First-principles data

Calculations on a surface Ir atom (bonded to 9 Ir, and to Si of the adsorbate; 0.1 Å above the adsorbate-free surface's top heavy atom) beside intact adsorbed SiHCl3 on adsorbate-free Ir (111) facet (adsorbed at an areal density of 0.98/nm²) with PBEsol ΔSCF on r2SCAN+rVV10 geometries (remark: its lab check passed, but had no case like this; partly dissociated, with a bond stretched by over 18%; at best metastable, as a reacted form is lower) yield an Ir 4f7/2 BE (vs. EF, one-point calibration to experiment) of 60.48 eV and an EB(Ir 4f7/2) − EB(substrate Ir 4f7/2) of -0.33 eV.